First-principles data

Crystal  System  Theory  Remark  Passivation reaction energy (negative if exothermic) exchanging atoms with H2 molecules (Fermi level at mid-gap of amorphous InGaZnO4) [eV]
an O vacancy with added 2 H near the interface of amorphous SiO2 on amorphous InGaZnO4 (model 2)  2.3 Å into the amorphous InGaZnO4 from interface 1  HSE  one site in one model; the defect moves or rebonds away from this site; an unsure charge correction; a lower structure may be missing; the passivant doesn't stay bonded at the defect; its depth differs with its charge; not checked against measurements  -3.50